First-principles data

Crystal & Symmetry & System & Theory & Result & measured \\
\hline
Sr4SbCl5 & Immm & - & r²SCAN+rVV10 & total magnetic moment per atom 0.00 μ_B/atom & - \\
InP doped with carbon to a concentration of 1.5×10¹⁴ cm⁻³ at a strain of +0.6% & - & - & effective-mass theory with HSE06 parameters and dopant level & binding energy 35.8 meV; square root of the mean-square radius 2.78 nm & - \\
Ra2FeNbO6 & I4/mmm & V_O^0 center & r2SCAN meta-GGA & change in net magnetic moment per vacancy 0.00 Bohr magnetons & - \\
indium sulfide iodide & P2_1/c & - & r²SCAN+rVV10 & density ρ 4.74 g/cm^3; formation energy with respect to competing phases 25 meV atom⁻¹; E_coh per atom 3.07 eV per atom & InSI (tetragonal): density = 4.11 g/cm³ (experimental density, not X-ray) \\
Si: the Si(001) surface with 1 Al and 3 H added, structure 885743 & - & - & r2SCAN meta-GGA & energy relative to the starting structure -1.74 eV & - \\
SrPd2P2 & I4/mmm & - & DFT (PBE) & formation enthalpy -0.84 eV per atom & - \\
UCoSb2 & C2/m & - & r2SCAN meta-GGA & V/N 23.0 A^3/atom & - \\
CuI:S ([S] = 10^15.1 cm⁻³, growth temperature 350 °C, anion share 0.8) & - & - & VASP (PBEsol with hybrid band edges) & log₁₀ of the free-hole density n_h in cm⁻³ 19.21; compensating charge density (log10 of the value in cm⁻³) 18.07; log10 of the solubility limit in cm⁻³ 18.54; thermodynamic supersaturation -0.225 eV & - \\